Simulation summary

[PBEsol+DMFT] Mo3NP (Cmcm): maximum long-time d-shell magnetic moment in the paramagnetic phase = 0.146 μB, largest instantaneous d-shell magnetic moment = 1.763 μB, mass enhancement factor = 1.168
[AM05] Ti3Co5Al4 (Pmm2) (remark: doubtful: it includes the strain energy of another functional's geometry): ΔHf = -0.43 eV/atom
[PBEsol] La2InO2 (I4/mmm): volume per atom = 23.2 A^3/atom
[PBEsol] Ta3WS6 (R3): crystal density = 8.918 g/cm³, nearest-neighbor distance averaged over all atoms = 2.422 angstrom, lattice parameter along the a axis = 5.670 angstrom, c = 18.44 angstrom, average distance from the S site to its 4 nearest neighbors = 2.447 angstrom
[LDA (VWN)] LiAuAl2Se4 (I-42m): CBM effective mass = 0.17 m₀
[PBEsol] UBi2O6 (P-3m1), (0001) plane strained biaxially by +3%, remaining dimensions unchanged: calculated Eg = 1.52 eV
[PBEsol] NdSCl (P4/nmm): magnetization M = 1.00 μB/atom
[HSE06+D3(BJ)] C18H4Cl4As4S4 (P-1), uniaxial strain ∥ [001]: -1.5% (remark: doubtful): reciprocal of the direction-averaged inverse hole effective mass = 2.307 m₀